Q: What does r2SCAN+rVV10 give for atomic Br adsorbed on clean Ir(111) (0.98 adsorbates per nm²)?
A: The shortest Br_ads–Ir_surf bond distance is 2.59 angstrom.